Within r2SCAN + SOC, LiMgAuSn (#216) (remark: The undoped crystal's own electrons and holes change the coefficient by 10 μV/K or more up to 10²⁰ per cm³ at 300 K, up to 10²¹ at 600 K and up to 10²¹ at 900 K, and the second set's often at heavier doping and lower temperature too. Those values, of which some even have their sign reversed, hang on the overlap, and on giving electrons and holes the same relaxation time. r2SCAN can close a real gap. HSE06 gives these bands no gap) is found to have a thermopower of the undoped material at room temperature assuming DOS-proportional scattering of 5 uV/K, a thermopower of the undoped material at 600 K assuming DOS-proportional scattering of 12 uV/K and a thermopower of the undoped material at 900 K assuming DOS-proportional scattering of 21 uV/K.

BaGd2O4 (#227) was studied in r2SCAN meta-GGA, where its vib. free energy (50 K) equals 47 meV per atom, its vib. free energy (100 K) equals 44 meV per atom, its vib. free energy (200 K) equals 30 meV per atom, its vib. free energy (298 K) equals 7 meV per atom, its vib. free energy (600 K) equals -103 meV per atom and its vib. free energy (1000 K) equals -307 meV per atom.

Within r2SCAN meta-GGA, NaHoS2 (#166) (at a temperature of 600 K) is found to have a lattice contribution to the thermal conductivity along a within one grain of size 100 nm of 2.1 W/(m K), a b-axis κph within one 100 nm crystallite of 2.1 W/(m K) and a single-grain lattice thermal conductivity κl (c axis, 100 nm grain) of 0.68 W/(m K).

Conduction-band electrons in Rb2CaH4 (#139) was studied in HSE06 + SOC, where its S (600 K, doping 1e+18 cm⁻³) equals -667 uV/K, its S (600 K, doping 1e+19 cm⁻³) equals -469 uV/K, its S (600 K, doping 1e+20 cm⁻³) equals -271 uV/K and its S (600 K, doping 1e+21 cm⁻³) equals -91 uV/K.

NdBO3 (#2) was studied in r2SCAN meta-GGA, where its Nd-projected mean phonon frequency equals 144 cm^-1, its B-projected mean phonon frequency equals 897 cm^-1 and its O-projected mean phonon frequency equals 477 cm^-1.

Within r2SCAN meta-GGA, Na2Ge3P3 (#12) is found to have a volume of 22.6 Å³ per atom.

MgZnTe2 (#8) was studied in r2SCAN+rVV10 and r2SCAN (remark: signs depend on the cell's orientation), where its piezoelectric modulus d31 equals -2.0 pC/N, its piezoelectric modulus d32 equals 0.4 pC/N, its piezoelectric modulus d33 equals 1.8 pC/N and its piezoelectric modulus d35 equals 0.6 pC/N.

Within r2SCAN meta-GGA, double perovskite Sr2NdSbO6 is found to have a Sb–O nearest-neighbor distance of 1.99 angstrom, a Nd–O nearest-neighbor distance of 2.33 angstrom and a Sr–O nearest-neighbor distance of 2.52 angstrom.